DFT results

Cd2SSe (P-6m2, No. 187), under biaxial strain of +2.4% in the (0001) plane, other dimensions fixed
functional: PBEsol+D3(BJ)
strain energy: 12.89 meV/atom
average in-plane stress (tensile positive): 3.806 GPa

ScInGa2O6 (Cm, No. 8), under biaxial strain of +2% in the (001) plane, other dimensions fixed
functional: SevenNet-0+D3(BJ) (machine-learned potential)
strain energy: 8.613 meV/atom
average in-plane stress (tensile positive): 5.537 GPa

manganese(II) sulfide (MnS) (P6_3/mmc, No. 194), applied [1-100]–[0001] shear of +3.38%
functional: SevenNet-l3i5 (machine-learned potential)
strain energy: 1.715 meV/atom
tangential stress: 0.964 GPa

cubic perovskite BTO, [110] axis strained uniaxially by -1.6%
functional: PBE
strain energy: 2.995 meV/atom
uniaxial stress (tension positive): -4.512 GPa

β-quartz silicon dioxide, under biaxial strain of -2% in the (0001) plane
functional: BKS (force field)
strain energy: 5.465 meV/atom
average in-plane stress (tensile positive): -3.171 GPa

Cs2ZnS2 (Ibam, No. 72), under biaxial strain of +3% in the (001) plane
functional: PBE
strain energy: 6.357 meV/atom
average in-plane stress (tensile positive): 0.896 GPa

zinc germanium nitride (ZnGeN2) (R3m, No. 160), under biaxial strain of -0.8% in the (0001) plane
functional: PBEsol
strain energy: 1.760 meV/atom
average in-plane stress (tensile positive): -2.962 GPa

BiSbSeTe2, sheet, +1.6% uniaxial strain in its plane, at right angles to a shortest lattice vector
functional: RPBE+D3
strain energy: 1.436 meV/atom
in-plane uniaxial stress (+ tensile, − compressive): 0.986 N/m

WMoSe4, sheet, +3% biaxial strain in its plane
functional: SevenNet-0 (machine-learned potential)
strain energy: 22.71 meV/atom
mean in-plane 2D stress (positive = tensile): 3.592 N/m

zirconium titanate (ZrTiO4) (Cmmm, No. 65), under biaxial strain of +0.8% in the (100) plane
functional: LDA
strain energy: 2.483 meV/atom
average in-plane stress (tensile positive): 4.359 GPa

Ce2ZrO6 (Immm), +1.5% biaxial strain in the (100) plane
functional: MACE-MPA-0 (machine-learned potential)
strain energy: 4.783 meV/atom
average in-plane stress (tensile positive): 3.964 GPa

Ta4Nb2N3 (Cm), +2% biaxial strain in the (001) plane
functional: PET-OMat-S (machine-learned potential)
strain energy: 11.86 meV/atom
average in-plane stress (tensile positive): 6.948 GPa